formula; symmetry; system; functional; remark; result
the gas-phase reaction TiCpH(NMe2)2 → TiCp(NMe2) + HNMe2; -; -; transition-state theory on ωB97M-V//PBE0-D3(BJ); "not checked against measurements; the saddle lies below the separated products; unsure, as CCSD(T) disagrees; the program warned about an electronic state; the products need a change of spin"; "log10 of the high-pressure rate constant in s⁻¹ (200 °C) -4.4; log10 of the high-pressure rate constant in s⁻¹ (300 °C) -1.3; log10 of the high-pressure rate constant in s⁻¹ (400 °C) 0.9"
β-Ga2O3 (C2/m) containing H_O defects at 9.5×10²⁰ cm⁻³ (1.67% of all O sites); -; periodic array of neutral dopants, site beside 3 Ga (1 of them tetrahedral), at the undoped r2SCAN lattice, site symmetry m, no spin-orbit coupling; HSE06 on r2SCAN geometries; not checked against measurements; calculated band gap of the undoped host 4.151 eV
gas-phase reaction Si5H12 + H2O → Si(SiH3)3(OH) + SiH4; -; -; ωB97M(2)//PBE0-D3(BJ); "not checked against measurements; the barrier from the reactants' complex may be much higher"; activation enthalpy at 298 K (one step, from separated reactants) 185.6 kJ/mol
aqueous In–Sb oxidation reaction between H2O2 and the InCl2(H2O)–SbH2 molecular cluster model of InSb; -; 3 further explicit waters, etchant at 1 mol/L, multistep oxidation; ωB97M-V/SMD//B3LYP-D4; "this method missed its lab check; the vibrations don't confirm a saddle; includes the metal's uptake of water; the metal may hold too few waters"; electronic energy of the third transition state relative to the separated reactants (In-Sb breaks) -308.5 kJ/mol
reaction Ru(cymene)* → Ru(cyclo[C(C(CH3)2)CHCHC(CH3)CHCH])* + H* on Ru(0001); -; cymene: p-cymene; harmonic transition-state theory on RPBE//rev-vdW-DF2; -; "log10 of the forward rate constant in s⁻¹ (200 °C) 0.5; log10 of the forward rate constant in s⁻¹ (300 °C) 2.8; log10 of the forward rate constant in s⁻¹ (400 °C) 4.4; log10 of the backward rate constant in s⁻¹ (300 °C, per site at unit coverages) 7.7"
otherwise H-covered 4H-SiC(0001) with bilayer steps; -; reaction SiCl3CH3(g) → SiCl2CH3* + Cl* (dissociative adsorption) at two neighbouring atoms of a step's edge (bare C and bare C), 2.62 nm² cell; HSE06-D3(BJ)//r2SCAN+rVV10; not checked against measurements; "adsorption energy before reaction (negative if bound) -0.57 eV; reaction energy (from the separated reactants to the product) -1.55 eV"
a free-standing (111) film of 5 cation layers cut from polar orthorhombic (Pca21) Hf0.5Zr0.5O2; -; polar axis c, Hf and Zr in alternate planes, with 3 H2O taken up on each face and 1 × (H⁺ taken off on the positive face and H⁺ added on the negative face) per 45 Å² cell; r2SCAN+rVV10; "not checked against measurements; sensitive to the arrangement of H; the k-mesh can miss a band edge"; "electron affinity (from the bulk band edge, polarization's positive face) 2.53 eV; electron affinity (from the bulk band edge, polarization's negative face) 1.54 eV"
(0001)-oriented α-quartz SiO2 with 2 Cl in place of each of 3.5 O atoms per nm² of its originally bare, siloxane-bridged surface; -; 1.44 nm² cell; RPBE//r2SCAN+rVV10; a rebuilt layer, which a real surface needn't reach; shift of the vacuum level from the unmodified surface (against the potential deep in the slab) 0.29 eV
HfO2 (polar orthorhombic, No. 29) doped with La on 6.25% of cation sites and F on 3.12% of anion sites; -; stress-free, one quasi-random Hf30La2O62F2 cell; LDA; not checked against measurements; mean optical permittivity 5.07
L12 TaRh3; Pm-3m; r2SCAN structure; HSE06 + Boltzmann transport with a constant relaxation time; the same calculation in r2SCAN missed its lab check on Hall coefficients for a constant mean free path; ordinary weak-field Hall coefficient at 295 K (negative if electron-like) 3.20 ×10⁻¹⁰ m³/C
Nb; Im-3m; Se(Nb) center; r²SCAN; -; "relaxation volume (216-site supercell) -2.8 Å³; distance from the defect atom to the nearest Nb atom 2.86 Å; Bader charge of the Se defect atom -1.18 e"
anatase TiO2; I41/amd; Al on Ti's site next to N on O's site, in its lowest form at each charge; r²SCAN; not checked against measurements; "transition level above valence band (+4/+1) 1.48 eV; pressure coefficient of the transition level's height above the valence band (+4/+1) -16 meV/GPa; pressure coefficient of the transition level's depth below the conduction band (+4/+1) 12 meV/GPa"
perovskite BaTiO3; -; stress-free, space group R3m, pseudocubic axes a ≤ b ≤ c; PBEsol on r2SCAN+rVV10 geometries; not checked against measurements; "mean Born effective charge of Ba along a 2.80 e; mean Born effective charge of Ba along b 2.80 e; mean Born effective charge of Ba along c 2.80 e; mean Born effective charge of Ti along a 6.19 e; mean Born effective charge of Ti along b 6.19 e; mean Born effective charge of Ti along c 6.19 e"
AlN (wurtzite), Zr content 6.25% of cation sites, compensating cation vacancies 2.08% of cation sites; -; (0001) film at -1% biaxial strain, one quasi-random Al44Zr3N48 cell, single domain; r2SCAN+rVV10; -; "clamped-ion piezoelectric constant e33 -0.48 C/m²; internal-strain part of the piezoelectric constant e33 2.48 C/m²; clamped-ion elastic constant C33 463 GPa"
O vacancy near the Al2O3/4H-SiC(0001) interface; -; 0.5 Å into the amorphous Al2O3 from interface 2, the C face, (000-1), of 4H-SiC against Al2O3, at a site bonded to 1 Al + 1 C; HSE; "one site in one model; this method missed its lab check"; "transition level above valence band of 4H-SiC (+1/0) 0.03 eV; transition level below conduction band of 4H-SiC (+1/0) 3.10 eV; transition level above valence band of amorphous Al2O3 (+1/0) 2.43 eV; transition level below conduction band of amorphous Al2O3 (+1/0) 3.01 eV"
antipolar orthorhombic (Pbca) HfO2 with Ce on 6.25% of the cation sites; -; clamped to the polar phase's (111) plane at +1% biaxial strain, in its own lowest orientation, one quasi-random Hf30Ce2O64 cell; r2SCAN+rVV10; -; "effective coordination number of Ce 6.8; mean bond length of Ce 2.271 Å; effective coordination number of Hf 6.8; mean bond length of Hf 2.145 Å; effective coordination number of O 3.4; mean bond length of O 2.149 Å"